Simulation summary

r2SCAN gives cleavage fracture on a (10-10) plane decorated with Cd_Al substitutional defects in hexagonal AlN (aluminium nitride) [P63mc, #186] (wurtzite, 1.62 Cd atoms/nm² (1 per 4 primitive surface cells), charge-neutral supercell, cleaved across an interlayer spacing of 1.79 Å, both faces terminated by Al and N) a maximum atomic moment m_max at a rigid cleavage opening of 0.25 Å of 0.39 Bohr magnetons, a maximum atomic moment m_max at a rigid cleavage opening of 0.45 Å of 0.40 Bohr magnetons, a maximum atomic moment m_max at a rigid cleavage opening of 0.65 Å of 0.41 Bohr magnetons, a maximum atomic moment m_max at a rigid cleavage opening of 0.9 Å of 0.41 Bohr magnetons, a maximum atomic moment m_max at a rigid cleavage opening of 1.4 Å of 0.43 Bohr magnetons and a maximum atomic moment m_max at a rigid cleavage opening of 2.2 Å of 0.47 Bohr magnetons.